Task: estimate the ωB97X-D3(BJ) result for gaseous GaMe2(PH3)⁻ (singlet, in loosely held pieces, anion of: dimethyl(phosphine)gallium).
Answer: distance between the closest pair of gallium and carbon atoms 2.087 Å and d(Ga–P) 4.579 Å